DFT results

formula  space group  method  calculated band gap [eV]
Sr2AuNi2  Immm  HSE  0.00